orthorhombic Ca1 Cu1 Mg3 in Cmmm | DFT (r2SCAN) | L* (CIELAB colour) 91 | a* value 0.00 | b* 2 | C* (CIELAB color) 2
orthorhombic Ag1 Ca1 O2 in Cmme | DFT (r2SCAN) | L* (CIELAB colour) 69 | a* value 6 | b* 10 | C* (CIELAB color) 12
hexagonal Ca3 Ga2 In1 Mg3 in P-62m | DFT (r2SCAN) | L* (CIELAB colour) 82 | a* value 4 | b* -1 | C* (CIELAB color) 4
tetragonal Pd12 Sb1 Y3 in P4/mmm | DFT (r2SCAN) | L* (CIELAB colour) 76 | a* value -2 | b* -4 | C* (CIELAB color) 4
hexagonal Gd2 Tl1 in P63/mmc | DFT (r2SCAN) | L* (CIELAB colour) 74 | a* value 0.00 | b* 7 | C* (CIELAB color) 7
trigonal Bi1 Pd2 Se3 in P-3m1 | DFT (r2SCAN) | L* (CIELAB colour) 81 | a* value 1 | b* 2 | C* (CIELAB color) 2
tetragonal Ir2 Si2 Zr1 in I4/mmm | DFT (r2SCAN) | L* (CIELAB colour) 75 | a* value 1 | b* 7 | C* (CIELAB color) 7
monoclinic N2 Sb1 Te2 in C2/m | r²SCAN+rVV10 | L* (CIELAB colour) 66 | a* value -9 | b* -11 | C* (CIELAB color) 14